AlGaCdSe3S in P1 by HSE06 -> calculated bandgap 3.03 eV
Y-Mn-Co compound Y2Mn5Co12 in R-3m by r²SCAN -> number of electrons in occupied 4d states per Y atom 2.3, centre of gravity of the occupied Y 4d states with respect to the Fermi energy -2.47 eV, number of electrons in occupied 3d states per Mn atom 5.8, centre of gravity of the occupied Mn 3d states with respect to the Fermi energy -2.33 eV, number of electrons in occupied 3d states per Co atom 7.8, centre of gravity of the occupied Co 3d states with respect to the Fermi energy -2.60 eV
NaPrSe2O8 in P-1 by r²SCAN -> electron effective mass for density of states calculations 0.59 m_e, CB effective density of states at 300 K 1.1e+19 cm⁻³, energy distance from the lowest conduction band to the next 0.99 eV, effective mass (holes) 5.8 m_e, hole density-of-states effective mass 6.3 m_e, N_V (300 K) 4e+20 cm⁻³
Nb-Cr-Ir compound Nb2Cr3Ir in P6_3/mmc by r²SCAN -> plasma energy ħω_p 1.47 eV, v_F,rms 1.34 ×10⁵ m/s, resistivity–mean free path product (ρλ) 33.0 ×10⁻¹⁶ Ω m², ħω_p,min 1.43 eV, maximum plasma frequency 1.50 eV, resistivity–mean free path product along the best axis 32.2 ×10⁻¹⁶ Ω m²
Sr3Mg4Sn4 in Immm by r²SCAN -> K_0 42 GPa
barium copper silicide BaCu2Si3 in Cmcm by r²SCAN -> ⟨q_Bader⟩(Ba) 1.25 e, ⟨q_Bader⟩(Cu) -0.19 e, ⟨q_Bader⟩(Si) -0.29 e
PdSeBr2 in P-1 by r2SCAN+rVV10 -> shortest Se–Br bond length 2.39 Å, shortest Pd–Se bond length 2.41 Å, shortest Pd–Br bond length 2.53 Å
ZrCr2SbO8 in Cmmm by r2SCAN+U -> absolute value of the spin moment μ_S at the Cr site (SOC included) 2.21 Bohr magnetons, total spin magnetization with SOC 5.00 μB per formula unit
Ti6NbMn2 in C2/m by r²SCAN -> ⟨q_Bader⟩(Ti) 0.58 e, ⟨q_Bader⟩(Nb) -0.11 e, ⟨q_Bader⟩(Mn) -1.67 e
Ca-Sc-Ni compound CaSc2Ni9 in R-3m by r2SCAN+SOC -> magnetocrystalline anisotropy K -0.18 MJ/m³, magnetocrystalline anisotropy energy -0.019 meV per magnetic atom, magnetization due to electron spin 0.17 T
Sc-Hf-Ni compound ScHf2Ni9 in R-3m by r²SCAN -> ρλ along the worst axis 18.9 ×10⁻¹⁶ Ω m², current spin polarisation P -2 %
CuCNH2S2 in P2_12_12_1 by r²SCAN -> ⟨V_Bader⟩(Cu) 13.9 Å^3, ⟨V_Bader⟩(C) 8.4 Å^3, ⟨V_Bader⟩(N) 15.0 Å^3, ⟨V_Bader⟩(H) 3.2 Å^3, ⟨V_Bader⟩(S) 24.6 Å^3